PBEsol run on GaPdRhNi in F-43m, no. 216 finished: D(E) averaged from about 0.2 eV below to about 0.2 eV above EF = 1.146 states/eV per atom, average band velocity magnitude at EF = 1.722 10⁵ m/s, spin polarisation in the vicinity of the Fermi level = -61.25 %, shear modulus (VRH average) = 56.38 GPa, Hill-averaged Young's modulus = 155.3 GPa, elastic tensor component C11 = 233.6 GPa
vdW-DF3-opt2 run on V2NiCoAs4 in P-3m1, no. 164 finished: D(E) averaged from about 0.2 eV below to about 0.2 eV above EF = 0.621 states/eV per atom
PBEsol+SOC run on B2 PtTi finished: D(E) averaged from about 0.2 eV below to about 0.2 eV above EF = 1.382 states/eV per atom
MS2 run on Ba4O3 in R-3m, no. 166, at p = 4 GPa finished: D(E) averaged from about 0.2 eV below to about 0.2 eV above EF = 0.348 states/eV per atom
vdW-DF2 run on AuRhTa in I4mm, no. 107 finished: D(E) averaged from about 0.2 eV below to about 0.2 eV above EF = 0.585 states/eV per atom, average band velocity magnitude at EF = 3.723 10⁵ m/s
BEEF-vdW run on Cd3AuRh4 in P4/mmm, no. 123 finished: D(E) averaged from about 0.2 eV below to about 0.2 eV above EF = 1.356 states/eV per atom
TM run on SnInMgSb in P4mm, no. 99, in the MgInSnBi lattice (remark: doubtful) finished: D(E) averaged from about 0.2 eV below to about 0.2 eV above EF = 0.410 states/eV per atom
PBEsol run on GaHf4GeB2 in P-6m2, no. 187 finished: D(E) averaged from about 0.2 eV below to about 0.2 eV above EF = 0.515 states/eV per atom, shear modulus (VRH average) = 77.58 GPa, Hill-averaged Young's modulus = 192.7 GPa, elastic tensor component C11 = 230.3 GPa, elastic tensor component C12 = 76.43 GPa, elastic tensor component C13 = 80.56 GPa
PBEsol run on HfV2C in Cmcm finished: D(E) averaged from about 0.2 eV below to about 0.2 eV above EF = 0.712 states/eV per atom
LDA run on ordered AgIn0.5Ga0.5Se2 in P-3m1, no. 164 finished: D(E) averaged from about 0.2 eV below to about 0.2 eV above EF = 0.098 states/eV per atom
LDA run on SrRhO3 in P63/mmc finished: D(E) averaged from about 0.2 eV below to about 0.2 eV above EF = 0.454 states/eV per atom
HSE06 run on ordered CaAl1.5Ga2.5 in Amm2, no. 38, +3% biaxial strain in (010), no Poisson relaxation finished: D(E) averaged from about 0.2 eV below to about 0.2 eV above EF = 0.197 states/eV per atom
SCAN run on HgPb2Se3 in Immm, no. 71 finished: D(E) averaged from about 0.2 eV below to about 0.2 eV above EF = 0.120 states/eV per atom
r2SCAN run on Pt3Nb in Pm-3m, no. 221, uniaxial [001] strain of -1.5% finished: D(E) averaged from about 0.2 eV below to about 0.2 eV above EF = 1.276 states/eV per atom, average band velocity magnitude at EF = 2.618 10⁵ m/s, E(ε) − E(0) = 2.059 meV atom⁻¹, uniaxial stress (+ tensile, − compressive) = -2.884 GPa
HSE06 run on Ag3HgSe2 in R32 finished: D(E) averaged from about 0.2 eV below to about 0.2 eV above EF = 0.134 states/eV per atom
PBEsol run on RhMgBa2O6 in Fm-3m, no. 225 (remark: not the ground state) finished: D(E) averaged from about 0.2 eV below to about 0.2 eV above EF = 0.489 states/eV per atom, spin polarisation in the vicinity of the Fermi level = 35.77 %, maximum local spin moment = 1.107 Bohr magnetons
PBEsol run on V2Hf3C3N2 in I4/mmm, no. 139, in the Hf3Nb2C3N2 lattice finished: D(E) averaged from about 0.2 eV below to about 0.2 eV above EF = 0.525 states/eV per atom, shear modulus (VRH average) = 150.9 GPa, Hill-averaged Young's modulus = 360.8 GPa, elastic tensor component C11 = 430.3 GPa, elastic tensor component C12 = 117.0 GPa, elastic tensor component C13 = 85.64 GPa
r2SCAN run on Ti2ScBaO6 in P4/mmm, no. 123 finished: D(E) averaged from about 0.2 eV below to about 0.2 eV above EF = 0.360 states/eV per atom, spin polarisation in the vicinity of the Fermi level = 37.83 %, maximum local spin moment = 0.250 Bohr magnetons
LDA run on Mo3Ti4 in Cm, no. 8 finished: D(E) averaged from about 0.2 eV below to about 0.2 eV above EF = 1.187 states/eV per atom
r2SCAN run on CoFe2B2 in Immm, no. 71, at p = 10 GPa finished: D(E) averaged from about 0.2 eV below to about 0.2 eV above EF = 0.582 states/eV per atom, spin polarisation in the vicinity of the Fermi level = -59.11 %, maximum local spin moment = 2.242 Bohr magnetons
LDA run on A15 IrCr3, -1.5% biaxial strain parallel to (001) finished: D(E) averaged from about 0.2 eV below to about 0.2 eV above EF = 1.457 states/eV per atom
LAK run on Co3Mo2Si4 in Imm2, no. 44 finished: D(E) averaged from about 0.2 eV below to about 0.2 eV above EF = 0.736 states/eV per atom
PBEsol run on Mn6CoNi3 in P4mm (remark: doubtful) finished: D(E) averaged from about 0.2 eV below to about 0.2 eV above EF = 1.340 states/eV per atom, spin polarisation in the vicinity of the Fermi level = 33.83 %, maximum local spin moment = 1.404 Bohr magnetons
r²SCAN+rVV10 run on Ga2Mn2Se5 in P-3m1, no. 164 (remark: not the ground state) finished: D(E) averaged from about 0.2 eV below to about 0.2 eV above EF = 0.057 states/eV per atom, shear modulus (VRH average) = 21.79 GPa, Hill-averaged Young's modulus = 55.63 GPa, elastic tensor component C11 = 95.67 GPa, elastic tensor component C12 = 37.07 GPa, elastic tensor component C13 = 17.42 GPa
BEEF-vdW run on Au4SrSb2 in R-3m, no. 166 finished: D(E) averaged from about 0.2 eV below to about 0.2 eV above EF = 0.228 states/eV per atom
PBEsol run on RuCo3Ni3 in R3m, +2.25% biaxial strain in the (0001) plane, other dimensions held finished: D(E) averaged from about 0.2 eV below to about 0.2 eV above EF = 1.420 states/eV per atom, spin polarisation in the vicinity of the Fermi level = -54.01 %, maximum local spin moment = 1.756 Bohr magnetons, E(ε) − E(0) = 19.78 meV atom⁻¹, average in-plane stress (σxx + σyy)/2 (tensile > 0) = 11.87 GPa
PBEsol run on Ga2AuAgSm in P4/nmm, no. 129 (remark: doubtful) finished: D(E) averaged from about 0.2 eV below to about 0.2 eV above EF = 2.853 states/eV per atom
PBEsol run on NiCo2Fe in I-4m2, no. 119, +0.8% biaxial strain parallel to (001) finished: D(E) averaged from about 0.2 eV below to about 0.2 eV above EF = 0.830 states/eV per atom, average band velocity magnitude at EF = 3.256 10⁵ m/s, spin polarisation in the vicinity of the Fermi level = -55.95 %, maximum local spin moment = 2.560 Bohr magnetons, magnetocrystalline anisotropy energy (positive for an easy axis) = 0.024 meV atom⁻¹, magnetocrystalline anisotropy energy density (positive for an easy axis) = 0.358 MJ/m³
PBEsol+SOC run on Zn4AuHf in P6/mmm, no. 191, uniaxial [0001] strain of -2.4% finished: D(E) averaged from about 0.2 eV below to about 0.2 eV above EF = 0.359 states/eV per atom
HSE06 run on ordered Ta0.5Nb0.5CoAg2 in P-4m2, no. 115 finished: D(E) averaged from about 0.2 eV below to about 0.2 eV above EF = 0.480 states/eV per atom
r2SCAN run on PdCoFe2 in Cmmm, no. 65, +1.5% biaxial strain parallel to (001) finished: D(E) averaged from about 0.2 eV below to about 0.2 eV above EF = 0.530 states/eV per atom, spin polarisation in the vicinity of the Fermi level = -51.58 %, maximum local spin moment = 3.071 Bohr magnetons
LDA run on BaMgNi5P2 in P4/mmm finished: D(E) averaged from about 0.2 eV below to about 0.2 eV above EF = 0.648 states/eV per atom